Calculated properties

crystal; symmetry; case; functional; remark; result
(101) surface of α-cristobalite SiO2 with a single-silanol density of 4.9 nm⁻²; -; "C atom (in C4H11N2, which has no bond to the surface; bonded to 2 N and C) of reacted N,N'-dimethylacetamidine (turned into C4H11N2 (with H from the slab, with no bond to the surface)), adsorbed at an areal density of 0.61/nm²"; r2SCAN on r2SCAN+rVV10 geometries; other products may be lower; Bader charge of C (ground state) 1.26 e
half-monolayer (2×1) phase of O in triply coordinated sites on Mo(110); -; C atom (bonded to H, O and C, and to 2 Mo of the surface) of intact adsorbed MeCHO, adsorbed at an areal density of 0.89/nm²; r2SCAN on r2SCAN+rVV10 geometries; -; "Bader charge of C (ground state) 0.18 e; Bader charge of C (with the core hole, counting its charge) -0.65 e; adsorbate's gain of Bader electrons with the core hole (which overstates the charge transfer) 0.74"
Ru(0001) slab with an ordered (2×2) overlayer of O adatoms in threefold hcp positions (¼ monolayer); -; "C atom (in C7H9; bonded to 3 C, and to Ru of the surface) of the adsorbed product of the step Ru(EtCp)2 → Ru(EtCp)* + EtCp*, adsorbed at an areal density of 0.99/nm²"; r2SCAN on r2SCAN+rVV10 geometries; the product may have lower forms; "Bader charge of C (ground state) -0.12 e; Bader charge of C (with the core hole, counting its charge) -1.16 e; adsorbate's gain of Bader electrons with the core hole (which overstates the charge transfer) 0.89"
hydroxyl-covered monoclinic HfO2(-111) with OH densities of 2.3 nm⁻² (terminal) and 2.3 nm⁻² (bridging); -; "C atom (in CH3O; bonded to 3 H and O) of reacted SiMe3(OMe) (split into C3H9Si (on O) and CH3O (on Hf)), adsorbed at an areal density of 0.76/nm²"; r2SCAN on r2SCAN+rVV10 geometries; other products may be lower; "Bader charge of C (ground state) 0.54 e; Bader charge of C (with the core hole, counting its charge) -0.58 e; adsorbate's gain of Bader electrons with the core hole (which overstates the charge transfer) 0.16"
Si(100)-(2×1) with the dangling bond of every dimer atom saturated by one H; -; "C atom (in C3H8N; bonded to 3 H and N) of the adsorbed product of the step Si-H* + Hf(NEtMe)4 → Si-NEtMe* + HfH(NEtMe)3, adsorbed at an areal density of 0.85/nm²"; r2SCAN on r2SCAN+rVV10 geometries; the product may have lower forms; "Bader charge of C (ground state) 0.37 e; Bader charge of C (with the core hole, counting its charge) -0.77 e; adsorbate's gain of Bader electrons with the core hole (which overstates the charge transfer) 0.18"
clean (111) surface of iridium; -; "C atom (in C10H8Ru; bonded to H, 2 C and Ru; C-C 1.42 to 1.45 Å, C-Ru 2.21 Å; one of 4 alike) of reacted RuCp2 (split into C10H8Ru (on Ir) and 2 × H (on Ir)), adsorbed at an areal density of 0.98/nm²"; r2SCAN on r2SCAN+rVV10 geometries; other products may be lower; "Bader charge of C (ground state) -0.09 e; Bader charge of C (with the core hole, counting its charge) -1.24 e; adsorbate's gain of Bader electrons with the core hole (which overstates the charge transfer) 0.73"
gaseous toluene; -; "C atom (bonded to H and 2 C; the 3rd highest in binding energy of 3 such; one of 2 alike), isolated molecule"; r2SCAN on r2SCAN+rVV10 geometries; -; "Bader charge of C (ground state) 0.02 e; Bader charge of C (with the core hole, counting its charge) -1.23 e"
4H-SiC; P6_3mc; C_i–C_i complex, 4H polytype, charge 0, on the C site with 4 Si at 1.88 to 1.90 Å, atom: C with 1 C at 1.45 Å and 3 Si at 1.82 to 1.86 Å, bonded to the defect's own C; r²SCAN; -; "Bader charge of C (ground state) -1.98 e; change in the Bader charge of C (from the perfect crystal) 0.75 e"
clean (110) surface of tungsten; -; "C atom (bonded to 3 H and C; one of 2 alike) of intact adsorbed tricarbonyl(2,3-dimethylbutadiene)ruthenium, adsorbed at an areal density of 0.88/nm²"; r2SCAN on r2SCAN+rVV10 geometries; "at best metastable, as a reacted form is lower; a charge-transfer final state, so the main line may lie higher"; "Bader charge of C (with the core hole, counting its charge) -1.14 e; adsorbate's gain of Bader electrons with the core hole (which overstates the charge transfer) 0.71"
bare TiN(100) surface; -; C atom (bonded to H and 2 N) of intact adsorbed imidazole, adsorbed at an areal density of 0.86/nm²; r2SCAN on r2SCAN+rVV10 geometries; -; Bader charge of C (ground state) 1.03 e
bare RuAl(110) surface; -; C atom (bonded to 3 H and C) of intact adsorbed acetylacetone (enol), adsorbed at an areal density of 1.00/nm²; r2SCAN on r2SCAN+rVV10 geometries; -; "Bader charge of C (ground state) -0.01 e; Bader charge of C (with the core hole, counting its charge) -1.12 e; adsorbate's gain of Bader electrons with the core hole (which overstates the charge transfer) 0.57"
bare (010)-oriented β-Ga2O3 surface; -; "C atom (in C5HF6O2; bonded to 3 F and C; C-F 1.33 to 1.35 Å, C-C 1.56 Å) of reacted hexafluoroacetylacetone (enol) (split into C5HF6O2 (on Ga and O) and H (on O)), adsorbed at an areal density of 0.73/nm²"; r2SCAN on r2SCAN+rVV10 geometries; "the surface is metastable, as it has a lower form; other products may be lower"; "Bader charge of C (ground state) 1.85 e; Bader charge of C (with the core hole, counting its charge) 0.93 e; adsorbate's gain of Bader electrons with the core hole (which overstates the charge transfer) 0.25"
bare monoclinic-phase ZrO2 (-111) substrate; -; C atom (bonded to 2 H, N and C, and to Zr of the surface) of intact adsorbed Hf(NEtMe)4, adsorbed at an areal density of 0.75/nm²; r2SCAN on r2SCAN+rVV10 geometries; -; "Bader charge of C (ground state) 0.39 e; Bader charge of C (with the core hole, counting its charge) -0.76 e; adsorbate's gain of Bader electrons with the core hole (which overstates the charge transfer) 0.16"
bare NiSi(010), in the setting Pnma, whose b is the shortest axis; -; C atom (bonded to H and 2 C, and to Si of the surface) of intact adsorbed Pt(MeCp)Me3, coverage 0.89 per nm²; r2SCAN on r2SCAN+rVV10 geometries; "the thin slab distorts; the surface is metastable, as it has a lower form; partly dissociated, with a bond stretched by over 18%; at best metastable, as a reacted form is lower"; "Bader charge of C (ground state) -0.62 e; Bader charge of C (with the core hole, counting its charge) -1.41 e; adsorbate's gain of Bader electrons with the core hole (which overstates the charge transfer) 0.60"
pristine surface of amorphous InGaZnO4; -; C atom (bonded to 2 H, C and Al, and to Zn of the surface) of intact adsorbed AlEt3, adsorbed at an areal density of 0.86/nm²; r2SCAN on r2SCAN+rVV10 geometries; "one small patch, and a learned potential made the glass; at best metastable, as a reacted form is lower"; "Bader charge of C (ground state) -0.50 e; Bader charge of C (with the core hole, counting its charge) -1.24 e; adsorbate's gain of Bader electrons with the core hole (which overstates the charge transfer) 0.29"
bare bixbyite In2O3(111); -; "C atom (in C5H7O2; bonded to O and 2 C; one of 2 alike) of reacted acetylacetone (enol) (split into C5H7O2 (on In) and H (on O)), coverage 0.56 per nm²"; r2SCAN on r2SCAN+rVV10 geometries; other products may be lower; "Bader charge of C (ground state) 0.78 e; range of the initial-state C 1s shifts over the like atoms (highest less lowest) 0.10 eV"